Calculations on a (010) slab of Co2Ge3 (space group C2/c, monoclinic) (9.9 Å thick layer) with r2SCAN+rVV10 yield a density of states within about 0.2 eV of the Fermi level of 0.430 states/eV per atom.
Calculations on LaO (space group I-43m, cubic) with r²SCAN yield a density of states within about 0.2 eV of the Fermi level of 0.687 states/eV per atom.
Calculations on the (010) surface of CrIrNi (space group P21/m) (4.2 Å film) with HSE yield a density of states within about 0.2 eV of the Fermi level of 0.613 states/eV per atom.
With MS1, we obtain for a (11-20)-cut slab of BaGeAs (about 9 Å thick, with antimony in place of the outermost arsenic) a density of states within about 0.2 eV of the Fermi level of 0.371 states/eV per atom.
With GGA-PBEsol, we obtain for a (100) slab of Au5Hf (space group C2/m, monoclinic) (8.8 Å thick layer) a density of states within about 0.2 eV of the Fermi level of 0.526 states/eV per atom.
With HSE03, we obtain for a (110)-cut slab of AlCuCoIr (about 8 Å thick, with gallium in place of the outermost aluminum) a density of states within about 0.2 eV of the Fermi level of 0.393 states/eV per atom, a spin polarisation near the Fermi level of -3.69 % and a largest spin moment on one atom of 2.058 μB.
Calculations on the (101) surface of ScZrSe (space group P4/nmm) (10.4 Å film) with r²SCAN yield a density of states within about 0.2 eV of the Fermi level of 0.992 states/eV per atom.
Calculations on a (110) slab of Heusler GaNi2Sc (10.5 Å thick layer) with HSE12s yield a density of states within about 0.2 eV of the Fermi level of 0.493 states/eV per atom.
With r²SCAN, we obtain for Zr3Fe2Ir (space group P4/mmm) a density of states within about 0.2 eV of the Fermi level of 0.625 states/eV per atom, a spin polarisation near the Fermi level of -1.79 % and a largest spin moment on one atom of 1.746 μB.
Calculations on a (100) slab of Ta5Ti (space group P21/m, monoclinic) (10.7 Å thick layer) with r2SCAN+D3(BJ) yield a density of states within about 0.2 eV of the Fermi level of 1.414 states/eV per atom.
With HSE03, we obtain for a (001) slab of CuTa (space group P4/nmm, tetragonal) (15.1 Å thick layer) a density of states within about 0.2 eV of the Fermi level of 0.947 states/eV per atom.
Calculations on a (100)-cut slab of ZnRuBaP (thickness ≈ 8 Å, indices referred to the ordered cell, Fe substituted for the outermost Ru) with r²SCAN yield a density of states within about 0.2 eV of the Fermi level of 0.467 states/eV per atom, a spin polarisation near the Fermi level of -15.39 % and a largest spin moment on one atom of 2.128 μB.
With HSE, we obtain for a (101)-cut slab of In4AuRh (thickness ≈ 7 Å, indexed as {111} in the underlying cubic cell, Ga substituted for the outermost In) (remark: doubtful) a density of states within about 0.2 eV of the Fermi level of 0.519 states/eV per atom.
With GGA-PBEsol, we obtain for the (100) surface of Nb8Co (space group I4/mmm) (14.4 Å film) a density of states within about 0.2 eV of the Fermi level of 1.131 states/eV per atom, a spin polarisation near the Fermi level of 4.38 % and a largest spin moment on one atom of 0.741 μB.
Calculations on a (100) film of Ti2NbC (about 10 Å thick (on the ordered crystal's own axes)) with HSE12s yield a density of states within about 0.2 eV of the Fermi level of 0.785 states/eV per atom.
Calculations on the (001) surface of Sc3Se (space group Cmcm) (16.9 Å film) with r2SCAN+D3(BJ)-ATM+SOC yield a density of states within about 0.2 eV of the Fermi level of 1.085 states/eV per atom.
With HSE, we obtain for TiVW (space group P4/nmm) a density of states within about 0.2 eV of the Fermi level of 1.064 states/eV per atom.
Calculations on a (100)-cut slab of Fe4LuGe2 (about 10 Å thick, with silicon in place of the outermost germanium) with GGA-PBEsol yield a density of states within about 0.2 eV of the Fermi level of 0.758 states/eV per atom, a spin polarisation near the Fermi level of -11.01 % and a largest spin moment on one atom of 2.138 μB.
Calculations on a (001) slab of SnIn (space group Pmmn, orthorhombic) (20.1 Å thick layer) with DFT-LDA yield a density of states within about 0.2 eV of the Fermi level of 0.407 states/eV per atom.
Calculations on a (10-10) slab of GaMg2 (space group P-62m, hexagonal) (9.4 Å thick layer) with PBEsol+D3(BJ) yield a density of states within about 0.2 eV of the Fermi level of 0.318 states/eV per atom.
With GGA-PBEsol, we obtain for PtTiSi2 (space group Pmn21, orthorhombic) a density of states within about 0.2 eV of the Fermi level of 0.425 states/eV per atom.
Calculations on a (0001) slab of Cu3Si (space group P63/mmc, hexagonal) (4.1 Å thick layer) with GGA-PBEsol (remark: doubtful) yield a density of states within about 0.2 eV of the Fermi level of 0.425 states/eV per atom.
With r²SCAN, we obtain for the (100) surface of EuRh2Ge2 (space group I4/mmm) (6.2 Å film) a density of states within about 0.2 eV of the Fermi level of 0.938 states/eV per atom, a spin polarisation near the Fermi level of 43.46 % and a largest spin moment on one atom of 6.929 μB.
Calculations on a 2D slab of V2S (space group P4/nmm, tetragonal) (number of layers: 2) with rVV10 yield a density of states within about 0.2 eV of the Fermi level of 0.818 states/eV per atom.
With HSE, we obtain for a (110) film of SrTl (about 8 Å thick, with Ba for the outermost Sr) (remark: doubtful) a density of states within about 0.2 eV of the Fermi level of 0.418 states/eV per atom.
With TM, we obtain for the (100) surface of CoPdP (space group P4/nmm) (3.6 Å film) (remark: doubtful) a density of states within about 0.2 eV of the Fermi level of 0.714 states/eV per atom.
Calculations on La2YO3 (space group P-3m1) with r²SCAN yield a density of states within about 0.2 eV of the Fermi level of 0.454 states/eV per atom.
Calculations on a (11-20) slab of Au3Pt (space group P-6m2, hexagonal) (7.0 Å thick layer) with HSE (remark: doubtful) yield a density of states within about 0.2 eV of the Fermi level of 0.329 states/eV per atom.
With GGA-PBEsol, we obtain for the (010) surface of La2AgF8 (space group C2/m) (11.3 Å film) a density of states within about 0.2 eV of the Fermi level of 0.424 states/eV per atom.
Calculations on a (110) slab of Pt5Rh (space group P4/mmm, tetragonal) (5.8 Å thick layer) with r²SCAN yield a density of states within about 0.2 eV of the Fermi level of 1.662 states/eV per atom.
Calculations on a sheet of MoReSe4 (space group Pmmn) (4 layers) with rVV10 yield a density of states within about 0.2 eV of the Fermi level of 0.486 states/eV per atom.
Calculations on a (110) slab of Mo2Ta (space group P4/mmm, tetragonal) (6.7 Å thick layer) with HISS yield a density of states within about 0.2 eV of the Fermi level of 0.870 states/eV per atom.